Computed values

We ran optB88-vdW//rev-vdW-DF2 on CH3OH adsorbed on Ru(0001) precovered with 2.9 tmm per nm² (1.02 nm² cell, tmm: trimethylenemethane) (remark: the same calculation in rev-vdW-DF2 missed its lab check on clean surfaces) and found that its ΔE_ads (negative for stable adsorption) is -0.33 eV. We ran r²SCAN+rVV10//rev-vdW-DF2 on adsorbed AlH(CH₃)₂ on NiAl(110) (mixed Al/Ni termination, PF₃ precoverage 3.2 nm⁻²) (supercell area of 0.94 nm²) (remark: the same calculation in rev-vdW-DF2 missed its lab check on clean surfaces) and found that its ΔE_ads (negative for stable adsorption) is -1.94 eV and its weakening of adsorption relative to the clean surface (positive if weaker) is 0.14 eV.